Calculated properties

Crystal & Space group & Theory & Remark & Cs2Li2TiTe4–Cs2Ag2TiTe4 mixing energy (C222 endmembers as reference) [meV/atom] \\
\hline
Cs4LiAg3Ti2Te8 & C2 & HSE & doubtful: it includes the strain energy of another functional's geometry & -0.197 \\
Cs2LiAgTiTe4 & P2, #3 & vdW-DF-C09 & doubtful: it includes the strain energy of another functional's geometry & 2.181 \\